DFT results

Nb2MoWSe8 [Pm, No. 6], -1% biaxial strain in the (001) plane; rSCAN; electronic DOS in a window of about ±0.4 eV centered on the Fermi energy 0.381 states/eV per atom
Zr5MnSb3 [P63/mcm, No. 193], no spin; r2SCAN meta-GGA; electronic DOS in a window of about ±0.4 eV centered on the Fermi energy 0.731 states/eV per atom; ΔE vs. FM start 538.7 meV per Mn atom
FeCoPd4 [P21/m, No. 11]; HSE06 hybrid DFT; electronic DOS in a window of about ±0.4 eV centered on the Fermi energy 0.374 states/eV per atom; degree of spin polarisation around E_F -36.30 %; maximum local spin moment 3.648 μB
LaAuZn [Pnma, No. 62]; HSE12s+SOC; electronic DOS in a window of about ±0.4 eV centered on the Fermi energy 0.562 states/eV per atom
NbRu5PtAl5 [I-4m2]; DFT (PBEsol); electronic DOS in a window of about ±0.4 eV centered on the Fermi energy 0.415 states/eV per atom; Hill shear modulus 119.5 GPa; Young's modulus E in the Hill approximation 305.2 GPa; elastic stiffness constant C11 386.8 GPa; elastic stiffness constant C12 141.9 GPa; elastic stiffness constant C13 153.1 GPa
RuBi2O6 [C2/m, No. 12], -1.6% biaxial strain in the (100) plane; r2SCAN meta-GGA; electronic DOS in a window of about ±0.4 eV centered on the Fermi energy 0.297 states/eV per atom; E_strained − E_unstrained 5.599 meV atom⁻¹; mean biaxial stress (tension positive) -4.101 GPa
Sr2YScPd4Zn4 [C2/m, No. 12]; r2SCAN meta-GGA; electronic DOS in a window of about ±0.4 eV centered on the Fermi energy 0.578 states/eV per atom
H4FeO2Br2 [C2/m, No. 12], spins up-up-down-down; WC; electronic DOS in a window of about ±0.4 eV centered on the Fermi energy 0.308 states/eV per atom; maximum local spin moment 3.237 μB; ΔE vs. the FM-start solution -0.058 meV per Fe atom
SnP2 [Pa-3, No. 205]; HSEsol; electronic DOS in a window of about ±0.4 eV centered on the Fermi energy 0.155 states/eV per atom
Fe2Co3Ga [P-3m1], +3% biaxial strain in the (0001) plane, other dimensions held; r2SCAN meta-GGA; electronic DOS in a window of about ±0.4 eV centered on the Fermi energy 0.360 states/eV per atom; degree of spin polarisation around E_F -8.91 %; maximum local spin moment 3.010 μB
Sc2Ni9Ga [P4/mmm, No. 123], +2.4% biaxial strain in the (001) plane, other dimensions held; DFT-LDA; electronic DOS in a window of about ±0.4 eV centered on the Fermi energy 1.067 states/eV per atom; degree of spin polarisation around E_F -9.86 %; maximum local spin moment 0.174 μB
Mg2Ge [Pnma], +1.6% biaxial strain in the (001) plane, other dimensions held; TASK; electronic DOS in a window of about ±0.4 eV centered on the Fermi energy 0.067 states/eV per atom
MgNi2Te3 [P6322, No. 182], -1.6% biaxial strain in the (0001) plane; HSE06 hybrid DFT; electronic DOS in a window of about ±0.4 eV centered on the Fermi energy 0.420 states/eV per atom; E_strained − E_unstrained 3.752 meV atom⁻¹; mean biaxial stress (tension positive) -1.754 GPa
Y3Pd2Al7 [R-3m, No. 166]; DFT (PBEsol); electronic DOS in a window of about ±0.4 eV centered on the Fermi energy 0.492 states/eV per atom
W3MoCu2Al10 [P4/mmm, No. 123], +1% biaxial strain in the (001) plane; DFT (PBEsol) (remark: doubtful: the average over energy may be far from the value at the Fermi level itself, and can even change the other way); electronic DOS in a window of about ±0.4 eV centered on the Fermi energy 0.190 states/eV per atom
VF3 [Pm-3m], spins parallel; DFT-LDA; electronic DOS in a window of about ±0.4 eV centered on the Fermi energy 0.596 states/eV per atom; degree of spin polarisation around E_F 98.83 %; maximum local spin moment 1.486 μB
Mo2FePt9 [P4/mmm]; r2SCAN+rVV10; electronic DOS in a window of about ±0.4 eV centered on the Fermi energy 0.928 states/eV per atom; degree of spin polarisation around E_F 6.46 %; maximum local spin moment 3.610 μB
Fe3Pt2Pd [Imma, No. 74], spins ferromagnetic; DFT (PBEsol); electronic DOS in a window of about ±0.4 eV centered on the Fermi energy 0.767 states/eV per atom; degree of spin polarisation around E_F -38.06 %; maximum local spin moment 2.872 μB
HgScAu [P-62m]; SG4; electronic DOS in a window of about ±0.4 eV centered on the Fermi energy 0.664 states/eV per atom
Sc2TiN3 [Cmmm]; HSE06 hybrid DFT; electronic DOS in a window of about ±0.4 eV centered on the Fermi energy 0.174 states/eV per atom
Mn2IrCo2PdAl2 [P4mm, No. 99]; r2SCAN meta-GGA; electronic DOS in a window of about ±0.4 eV centered on the Fermi energy 0.362 states/eV per atom; degree of spin polarisation around E_F 29.53 %; maximum local spin moment 3.597 μB
Y5Si3 [P63/mcm, No. 193]; r2SCAN meta-GGA; electronic DOS in a window of about ±0.4 eV centered on the Fermi energy 0.558 states/eV per atom
CrV2MoN4 [P3m1, No. 156], P3m1 order with 4% unlike pairs; v2-sregTM; electronic DOS in a window of about ±0.4 eV centered on the Fermi energy 0.442 states/eV per atom
CrZn [Pm-3m, No. 221]; PBEsol+SOC; electronic DOS in a window of about ±0.4 eV centered on the Fermi energy 0.799 states/eV per atom; maximum local spin moment 2.939 μB; highest atom-resolved orbital moment m_L in absolute value 0.022 μB
KRbCd2Ru2Cl12 [C2, No. 5]; r2SCAN meta-GGA; electronic DOS in a window of about ±0.4 eV centered on the Fermi energy 0.440 states/eV per atom; degree of spin polarisation around E_F -95.18 %; maximum local spin moment 0.788 μB
ordered Sn1.5Ge0.5Pb5 [R3m, No. 160]; r2SCAN meta-GGA; electronic DOS in a window of about ±0.4 eV centered on the Fermi energy 0.238 states/eV per atom
HfMo2VO8 [C222, No. 21]; SCAN (remark: not the ground state); electronic DOS in a window of about ±0.4 eV centered on the Fermi energy 0.438 states/eV per atom; degree of spin polarisation around E_F 96.12 %; maximum local spin moment 1.605 μB
Sc3RuCoAl3Ga [P-6, No. 174]; DFT (PBEsol); electronic DOS in a window of about ±0.4 eV centered on the Fermi energy 0.575 states/eV per atom
Tl2SbBi [F-43m, No. 216]; SCAN+rVV10; electronic DOS in a window of about ±0.4 eV centered on the Fermi energy 0.211 states/eV per atom
Ge6Si5C3 [Cm, No. 8], -1% uniaxial strain along [001]; r2SCAN meta-GGA; electronic DOS in a window of about ±0.4 eV centered on the Fermi energy 0.048 states/eV per atom; E_strained − E_unstrained 0.888 meV atom⁻¹; uniaxial stress σ (positive in tension) -1.656 GPa
Au9CuAg2 [Cmmm, No. 65], at 8 GPa; DFT (PBEsol); electronic DOS in a window of about ±0.4 eV centered on the Fermi energy 0.264 states/eV per atom
InPtSi [Pnma]; DFT-LDA; electronic DOS in a window of about ±0.4 eV centered on the Fermi energy 0.311 states/eV per atom